DFT results

Calculations on NaCaSb (Pnma) with HSE06+D3 yield a ΔHf of -1.0 eV atom⁻¹.
Calculations on TlICl (P4/nmm) with r²SCAN+rVV10 yield a ΔHf of -0.8 eV atom⁻¹.